First-principles data

β-Si3N4(0001) with 6.0 NH2 and 6.0 NH per nm², Si atom (in C3H9Si; bonded to 3 C, and to N of the surface) of the adsorbed product of the step N-H* + SiMe3Cl → N-SiMe3* + HCl, coverage 0.67 per nm² | r2SCAN ΔSCF on r2SCAN+rVV10 geometries (remark: not checked against measurements; the product may have lower forms) | Si 2p3/2 BE shift referenced to Si attached to 3 C and one Cl in chlorotrimethylsilane vapor: -2.32 eV | initial-state part of the Si 2p3/2 shift (relative to Si bonded to 3 C and Cl in gaseous SiMe3Cl): -1.33 eV | final-state (screening) part of the Si 2p3/2 shift (relative to Si bonded to 3 C and Cl in gaseous SiMe3Cl): -0.99 eV
bare Co(0001), Si atom (bonded to 2 N and 2 C) of intact adsorbed SiMe2(NMe2)2, coverage 1.19 per nm² | PBEsol ΔSCF on r2SCAN+rVV10 geometries (remark: not checked against measurements; the hole is probably overscreened in this small cell) | core-level Si 2p3/2 binding-energy shift (relative to Si bonded to 2 N and 2 C in gaseous SiMe2(NMe2)2, after adding the adsorbate-free surface's work function): 0.89 eV
(101)-oriented α-cristobalite SiO2 with a single-silanol surface concentration of 4.9 × 10¹⁴ cm⁻², Si atom (in C2H6NSi; bonded to H, N and C, and to O of the surface) of the adsorbed product of the step O-SiH(NMe2)2* → O-SiH(NMeCH2)* + HNMe2 (earlier: SiH(NMe2)3 binds at O-H and loses NMe2 as HNMe2), coverage 0.61 per nm² | r2SCAN ΔSCF on r2SCAN+rVV10 geometries (remark: not checked against measurements; the product may have lower forms) | core-level Si 2p3/2 binding-energy shift (relative to Si bonded to H and 3 N in gaseous SiH(NMe2)3): 1.38 eV | initial-state part of the Si 2p3/2 shift (relative to Si bonded to H and 3 N in gaseous SiH(NMe2)3): 1.78 eV | final-state (screening) part of the Si 2p3/2 shift (relative to Si bonded to H and 3 N in gaseous SiH(NMe2)3): -0.40 eV
AlN(10-10), with one OH on each top Al and one H on each top N, Si atom (in Cl3Si; bonded to 3 Cl, and to O of the surface) of reacted SiCl4 (split into Cl3Si (on O) and Cl (with no bond to the surface)), coverage 1.08 per nm² | HSE06 ΔSCF on r2SCAN+rVV10 geometries (remark: not checked against measurements; the surface is metastable, as it has a lower form; other products may be lower) | Si 2p3/2 CLS relative to Si coordinated to 4 Cl in an isolated SiCl4 molecule: -2.41 eV
pristine ruthenium (0001) substrate, Si atom (in SiH; bonded to H, and to 3 Ru of the surface) of the adsorbed product of the step SiH3* → SiH2* + H* (earlier: SiH4 dissociates at its bond to H), coverage 0.99 per nm² | PBEsol ΔSCF on r2SCAN+rVV10 geometries (remark: not checked against measurements; the product may have lower forms) | ΔE_B(Si 2p3/2) relative to Si bound to 4 H in SiH4(g), with the adsorbate-free work function φ added to the Fermi-referenced E_B: -2.92 eV
TiSi2(001) (Strukturbericht C54, clean surface), Si atom (bonded to 3 Cl and Si) of intact adsorbed Si2Cl6, coverage 0.64 per nm² | PBEsol ΔSCF on r2SCAN+rVV10 geometries (remark: not checked against measurements; the thin slab distorts; the surface is metastable, as it has a lower form; partly dissociated, with a bond stretched by over 18%; at best metastable, as a reacted form is lower; a bond of the surface opens) | Si 2p3/2 core-level shift relative to Si bonded to 3 Cl and one Si in gas-phase Si2Cl6 after adding the work function of the adsorbate-free surface: -3.09 eV
bare Si(100) p(2×2) surface with tilted dimers, Si atom (in H8NSi3; bonded to 3 H and N; Si-N 1.75 Å) of reacted trisilylamine (split into H8NSi3 (on Si) and H (on Si)), coverage 0.85 per nm² | PBEsol ΔSCF on r2SCAN+rVV10 geometries (remark: not checked against measurements; other products may be lower) | Si 2p3/2 photoelectron binding-energy shift ΔE_b, taking Si bonded to 3 H and N in gaseous SiH3(NSi2H6) as zero: -0.59 eV
clean (110)-oriented GaAs surface, Si atom (bonded to N and 3 C) of intact adsorbed SiMe3(NMe2), coverage 0.74 per nm² | PBEsol ΔSCF on r2SCAN+rVV10 geometries (remark: not checked against measurements) | Si 2p3/2 core-level shift (CLS) referenced to Si with one N and 3 C neighbors in the free SiMe3(NMe2) molecule: 0.34 eV
pristine (0001) facet of α-phase Al2O3, Si atom (bonded to H and 3 Cl, and to O of the surface) of intact adsorbed SiHCl3, coverage 0.73 per nm² | PBEsol ΔSCF on r2SCAN+rVV10 geometries (remark: not checked against measurements; at best metastable, as a reacted form is lower; a bond of the surface opens) | Si 2p3/2 binding energy shift vs. gaseous SiHCl3 (reference Si bonded to H and 3 Cl): -0.83 eV
pristine molybdenum (110) substrate, Si atom (bonded to 4 Mo of the surface) of reacted SiCl2 (split into Si (on Mo) and 2 × Cl (on Mo)), coverage 0.89 per nm² | r2SCAN ΔSCF on r2SCAN+rVV10 geometries (remark: not checked against measurements; other products may be lower) | ΔE_B(Si 2p3/2) relative to Si bound to 2 Cl in SiCl2(g), with the adsorbate-free work function φ added to the Fermi-referenced E_B: -6.52 eV | Si 2p3/2 BE shift due to initial-state effects, relative to Si with bonds to 2 Cl in SiCl2 vapor, with the adsorbate-free surface's WF added: -2.25 eV | relaxation contribution to the Si 2p3/2 chemical shift relative to Si bonded to 2 Cl in the free SiCl2 molecule, after addition of the adsorbate-free substrate's work function: -4.27 eV
pristine iridium (111) substrate, Si atom (bonded to 2 N and 2 C) of intact adsorbed SiMe2(NMe2)2, coverage 0.98 per nm² | r2SCAN ΔSCF on r2SCAN+rVV10 geometries (remark: not checked against measurements; the hole is probably overscreened in this small cell) | core-level Si 2p3/2 binding-energy shift (relative to Si bonded to 2 N and 2 C in gaseous SiMe2(NMe2)2, after adding the adsorbate-free surface's work function): 1.41 eV | final-state (screening) part of the Si 2p3/2 shift (relative to Si bonded to 2 N and 2 C in gaseous SiMe2(NMe2)2, after adding the adsorbate-free surface's work function): -1.89 eV
bare Rh(111), Si atom (in Cl2Si; bonded to 2 Cl, and to 3 Rh of the surface; one of 2 alike) of reacted Si2Cl6 (split into 2 × Cl2Si (on Rh) and 2 × Cl (on Rh)), coverage 1.01 per nm² | RPBE ΔSCF on r2SCAN+rVV10 geometries (remark: not checked against measurements; other products may be lower) | Si 2p3/2 core-level shift relative to Si bonded to 3 Cl and one Si in gas-phase Si2Cl6 after adding the work function of the adsorbate-free surface: -3.47 eV
clean (100)-oriented MgO surface, Si atom (bonded to 3 H and N; one of 2 alike) of intact adsorbed trisilylamine, coverage 0.71 per nm² | PBEsol ΔSCF on r2SCAN+rVV10 geometries (remark: not checked against measurements; at best metastable, as a reacted form is lower) | Si 2p3/2 photoelectron binding-energy shift ΔE_b, taking Si bonded to 3 H and N in gaseous SiH3(NSi2H6) as zero: -1.59 eV
aminated m-HfO2(001) surface with bridging NH2 and bridging OH coverages of 3.8 and 3.8 nm⁻², respectively, Si atom (in C3H9Si; bonded to 3 C, and to N of the surface) of reacted SiMe3Cl (split into C3H9Si (on N) and Cl (on Hf)), coverage 0.95 per nm² | r2SCAN ΔSCF on r2SCAN+rVV10 geometries (remark: not checked against measurements; the surface is metastable, as it has a lower form; other products may be lower) | Si 2p3/2 BE shift referenced to Si attached to 3 C and one Cl in chlorotrimethylsilane vapor: -1.40 eV | initial-state part of the Si 2p3/2 shift (relative to Si bonded to 3 C and Cl in gaseous SiMe3Cl): -0.42 eV | final-state (screening) part of the Si 2p3/2 shift (relative to Si bonded to 3 C and Cl in gaseous SiMe3Cl): -0.98 eV
clean CoSi2(111) with the surface stacking sequence Si/Co/Si, Si atom (in SiH3; bonded to 3 H, and to Co of the surface) of reacted Si2H6 (split into SiH3 (on Co) and SiH3 (on Co and Si)), coverage 0.91 per nm² | PBEsol ΔSCF on r2SCAN+rVV10 geometries (remark: not checked against measurements; other products may be lower) | Si 2p3/2 core-level shift relative to Si bonded to 3 H and one Si in gas-phase Si2H6 after adding the work function of the adsorbate-free surface: -2.07 eV
(0001) face of wurtzite-structure ZnO after hydroxylation, carrying 5.6 OH bridges per nm², Si atom (in C3H9Si; bonded to 3 C, and to O of the surface) of the adsorbed product of the step O-H* + SiMe3(NMe2) → O-SiMe3* + HNMe2, coverage 0.92 per nm² | r2SCAN ΔSCF on r2SCAN+rVV10 geometries (remark: not checked against measurements; the slab has an unscreened polarization field; the product may have lower forms) | Si 2p3/2 core-level shift (CLS) referenced to Si with one N and 3 C neighbors in the free SiMe3(NMe2) molecule: -1.68 eV | initial-state part of the Si 2p3/2 shift (relative to Si bonded to N and 3 C in gaseous SiMe3(NMe2)): -0.63 eV | final-state (screening) part of the Si 2p3/2 shift (relative to Si bonded to N and 3 C in gaseous SiMe3(NMe2)): -1.05 eV
pristine copper (111) substrate, Si atom (bonded to 3 O and C) of intact adsorbed Si(nPr)(OMe)3, coverage 0.67 per nm² | RPBE ΔSCF on r2SCAN+rVV10 geometries (remark: not checked against measurements) | core-level Si 2p3/2 binding-energy shift (relative to Si bonded to 3 O and C in gaseous Si(nPr)(OMe)3, after adding the adsorbate-free surface's work function): -0.04 eV
pristine tungsten (110) substrate, Si atom (in SiH; bonded to H, and to 4 W of the surface) of reacted SiH2I2 (split into SiH2 (on W) and 2 × I (on W)), coverage 0.88 per nm² | PBEsol ΔSCF on r2SCAN+rVV10 geometries (remark: not checked against measurements; other products may be lower) | Si 2p3/2 core-level shift relative to Si bonded to 2 H and 2 I in gas-phase SiH2I2 after adding the work function of the adsorbate-free surface: -3.48 eV
bare TiN(100), Si atom (bonded to 4 H, and to N of the surface) of intact adsorbed SiH4, coverage 0.86 per nm² | r2SCAN ΔSCF on r2SCAN+rVV10 geometries (remark: not checked against measurements) | ΔE_B(Si 2p3/2) relative to Si bound to 4 H in SiH4(g), with the adsorbate-free work function φ added to the Fermi-referenced E_B: -2.92 eV | Si 2p3/2 BE shift due to initial-state effects, relative to Si with bonds to 4 H in SiH4 vapor, with the adsorbate-free surface's WF added: 0.17 eV | relaxation contribution to the Si 2p3/2 chemical shift relative to Si bonded to 4 H in the free SiH4 molecule, after addition of the adsorbate-free substrate's work function: -3.09 eV
bare amorphous InGaZnO4, Si atom (in SiH3; bonded to 3 H, and to O of the surface; one of 2 alike) of reacted Si2H6 (split into H3OSi (with O from the slab, with no bond to the surface) and SiH3 (on O)), coverage 0.86 per nm² | r2SCAN ΔSCF on r2SCAN+rVV10 geometries (remark: not checked against measurements; one small patch, and a learned potential made the glass; other products may be lower) | ΔE_B(Si 2p3/2) relative to Si coordinated by 3 H and one Si in Si2H6 gas: 0.45 eV | initial-state Si 2p3/2 binding energy shift with respect to Si bound to 3 H and another Si in gaseous Si2H6: 1.01 eV | final-state contribution to the Si 2p3/2 core-level shift relative to Si bonded to 3 H and Si in gas-phase Si2H6: -0.56 eV
clean (10-10)-oriented GaN surface, Si atom (in C4H12NSi; bonded to 2 C and N, and to N of the surface) of reacted SiMe3(NMe2) (split into C4H12NSi (on Ga and N) and CH3 (on Ga)), coverage 1.01 per nm² | r2SCAN ΔSCF on r2SCAN+rVV10 geometries (remark: not checked against measurements; other products may be lower) | Si 2p3/2 core-level shift (CLS) referenced to Si with one N and 3 C neighbors in the free SiMe3(NMe2) molecule: 0.55 eV | initial-state part of the Si 2p3/2 shift (relative to Si bonded to N and 3 C in gaseous SiMe3(NMe2)): 1.96 eV | final-state (screening) part of the Si 2p3/2 shift (relative to Si bonded to N and 3 C in gaseous SiMe3(NMe2)): -1.41 eV
clean (110)-oriented RuAl surface, Si atom (bonded to O and 3 C) of intact adsorbed SiMe3(OMe), coverage 1.00 per nm² | RPBE ΔSCF on r2SCAN+rVV10 geometries (remark: not checked against measurements; at best metastable, as a reacted form is lower; the hole is probably overscreened in this small cell) | core-level Si 2p3/2 binding-energy shift (relative to Si bonded to O and 3 C in gaseous SiMe3(OMe), after adding the adsorbate-free surface's work function): -0.20 eV